DFT results

## C3H6N7NaO2 in C2/c, No. 15
r²SCAN+rVV10 results
hole effective mass along the c axis: 1.6 mₑ